First-principles data

crystal, space group, system, theory, remark, result
OH-terminated α-Al2O3(0001) with 15.3 bridging OH nm⁻², -, "band of the O-H stretch of weakly hydrogen-bonded OH bonded to two Al (3 modes per cell) at the reacting site after the step O-H* + HfI4 → O-HfI3* + HI, in-plane cell area of 1.4 nm²", r2SCAN+rVV10, such values missed their lab check in r2SCAN+rVV10; the product may have lower forms, minimum harmonic wavenumber among the band's modes 3741 1/cm; highest harmonic normal-mode frequency within the band 3754 1/cm
pristine Cu(111), -, "Si atom (bonded to N and 3 C) of intact adsorbed trimethyl(pyrrolidino)silane, coverage 0.67 × 10¹⁴ cm⁻²", r2SCAN+rVV10, -, d(Si–N) 1.79 Å; shortest Si-C bond distance 1.86 Å; maximum bond distance r_max(Si–C) 1.88 Å; height above the topmost non-hydrogen atom of the adsorbate-free surface 3.6 Å
reaction Rh(acac)(CO)2* → Rh(CH3C(O)CHC(CH2)O)(CO)2* + H* on Rh(211) precovered with 11.2 H per nm², -, "1.78 nm² cell, acac: acetylacetonate", r2SCAN+rVV10//rev-vdW-DF2, "the same calculation in rev-vdW-DF2 missed its lab check on clean surfaces' barriers; the barrier may be too high, as the path starts above the reactants' lowest state; the slab's lower magnetic state isn't used", "forward activation barrier from the adsorbed reactant 0.80 eV; apparent activation energy relative to the gas-phase reactant -2.95 eV; transition-state destabilization relative to the clean surface, both energies referenced to the gas (positive = less stable) 1.34 eV"
a 6-atom Rh cluster on α-cristobalite SiO2(101) with 4.9 NH2 per nm², -, "lowest form found, unreacted with the surface", PBEsol, "the same calculation in r2SCAN+rVV10 missed its lab check; may include a change of the surface itself; the program warned about an electronic state; the surface is metastable, as it has a lower form", "energy released per atom when isolated adatoms aggregate into the cluster (positive if exothermic) 1.05 eV; reaction energy for cluster(N) → cluster(N−1) + isolated adatom, all adsorbed 1.16 eV; formation energy per atom with respect to bulk metal 2.64 eV; average energy per atom needed to remove all atoms of the cluster from the surface to vacuum as free atoms 4.04 eV"
gas-phase reaction [Zn(CF3)2]2 → 2 Zn(CF3)2, -, -, ωB97M-V//PBE0-D3(BJ), not checked against measurements; the dimer is a loose pair, G(products) − G(reactants) at 298 K and 1 bar 1 kJ mol⁻¹
gallium(III) nitride, -, "pair made of aluminum on the gallium site and iron on the gallium site, charge 0, spin 5/2, about C1 symmetry, nucleus: Ga with 4 N at 1.94 to 1.95 Å, 3.18 Å from the atom with the most spin, the lower in isotropic coupling's size of 2 such", HSE06, the isotropic part lacks core polarization, principal value of A(⁶⁹Ga) closest to zero 4.68 MHz; intermediate-magnitude principal value of the ⁶⁹Ga hyperfine tensor 5.42 MHz; largest-magnitude principal value of the ⁶⁹Ga hyperfine tensor 8.03 MHz
Si substituting for Mo adjacent to V_S in free-standing monolayer 2H-MoS2, -, -, dielectric-dependent range-separated hybrid r2SCAN, -, equilibrium charge state at midgap 0.00 e; most positive stable charge state 1 e; minimum stable charge state -1 e
"Si(100)-(2×1):H,OH with one of each on every dimer and all OH along the same edge of the row", -, "N atom (in C16H41HfN4; bonded to H, 2 C and Hf) of reacted Hf(NEt2)4 (turned into C16H41HfN4 (with H from the slab, on O)), coverage 0.42 × 10¹⁴ cm⁻²", r2SCAN+rVV10, "the surface is metastable, as it has a lower form; other products may be lower", d(N–H) 1.02 Å; d(N–C) 1.49 Å; d(N–Hf) 2.43 Å; height above the topmost non-hydrogen atom of the adsorbate-free surface 1.7 Å
amorphous In2O3, -, "11 O atoms (those within 4 Å of the defect) at an O vacancy (charge +2; the missing O was bonded to 3 In; nearest metals In at 2.0 Å, In at 2.1 Å, In at 2.2 Å, In at 3.4 Å and In at 3.6 Å)", r²SCAN, "not checked against measurements; a learned potential made the glass; without the cell's charged background, about 0.2 eV higher per unit of positive charge", site-averaged initial-state O 1s CLBE shift relative to the same sites without the defect 0.15 eV
aluminium nitride, No. 186, "Mg interstitial at a perfect basal screw dislocation, Burgers vector 1/3⟨11-20⟩, line along ⟨11-20⟩, core structure: shuffle set, in the middle of a six-membered ring, one defect per 12.4 Å of line", r²SCAN, -, "shortest interatomic distance to Mg at the core in charge state +1 1.90 Å; net atomic charge of Mg at the dislocation core from Löwdin population analysis, charge state +1 1.68 e; lowest-energy site to core center distance (q = +1) 1.3 Å; excess Voronoi volume, in the undecorated dislocation core, of the lowest-energy site for defect charge +1 2.0 %"
the aqueous cleavage of the Si-O bond of SiF3-OSi(OH)3 (a cluster model of SiO2) by HF2⁻, -, "no further explicit waters, etchant at 1 mol/L, associative path", r2SCAN-D4/SMD//B3LYP-D4, this method missed its lab check; the change with temperature is unreliable; with so few waters the barrier may be far off, log10 of the Eyring rate constant per bond (s⁻¹) at 80 °C and 1 M etchant 5.4
gaseous InF3(CO)⁻, -, "doublet, in loosely held pieces, anion of: carbonyltrifluoroindium", ωB97X-D3(BJ), -, zero-point energy 0.279 eV; lowest harmonic vibrational wavenumber 17 1/cm; harmonic wavenumber of the highest-frequency mode 2224 1/cm
protolytic elimination of HCl from BCl2OH + H2O to form BCl(OH)2 in the gas phase, -, -, CCSD(T)//ωB97X-D3(BJ), -, 298 K reaction enthalpy -50.5 kJ mol⁻¹
reactant complex of the gas-phase protolysis MoHCp2(OH) + H2O → MoCp2(OH)2 + H2, -, S = 0, ωB97X-D3(BJ), -, internuclear distance R(H–H) of the bond created by the reaction 3.96 Å; Mayer bond index for the H-H bond formed by the reaction 0.00
HfO2, Pca21, "F on O's site next to F on O's site, charge -1, spin 1/2, on the O site with 3 Hf at a mean 2.10 Å and the O site with 4 Hf at a mean 2.18 Å, about C1 symmetry, nucleus: Hf with 6 O at 2.07 to 2.42 Å, with the most spin", PBEsol on HSE06 geometries, "hardly checked against measurements for such a metal; this charge is never the stable one; the electron may be partly the host's own; the orbital term is left out, and may be large; the isotropic part lacks core polarization", ¹⁷⁷Hf isotropic hyperfine parameter a_iso 4.20 MHz; ¹⁷⁷Hf dipolar HFC A_dip (A∥ = A_iso + 2A_dip) 4.52 MHz
step CH3CH2I* → CH2CH2I* + H* on TMM-precovered Ru(0001) (2.9 TMM/nm²), -, "1.02 nm² cell, tmm: trimethylenemethane", optB88-vdW//rev-vdW-DF2, the same calculation in rev-vdW-DF2 missed its lab check on clean surfaces' barriers; an adsorbed state may be short-lived; further bonds break past the saddle, reverse activation barrier from the separately adsorbed products 0.28 eV